Computed values

r²SCAN predicts that CaZnO2 (Cmcm) has an energy of formation of -2.4 eV per atom.
rMS-RPBEl predicts that RhPt2Zn (P4/mmm) has an energy of formation of -0.3 eV per atom.
PET-OMat-S (machine-learned potential) predicts that TaMnFeSn (F-43m) has an energy of formation of -0.1 eV per atom.
GGA-PBEsol gives NaSrSCl (R3m) an energy of formation of -1.9 eV per atom.
r²SCAN-L predicts that SnCd2SSe2 (P3m1) has an energy of formation of -0.6 eV per atom.
PET-MAD-S 1.6 (machine-learned potential) gives TlAgSe (P4/nmm) an energy of formation of -0.3 eV per atom. Measurements on TlAgSe (phase not stated) find a formation enthalpy of -74.3 kJ/mol (298 K, EMF).
r²SCAN predicts that AlPS4 (I-4) has an energy of formation of -0.7 eV per atom.
vdW-DF-C09 predicts that HfVS4 (P2/m) has an energy of formation of -1.5 eV per atom.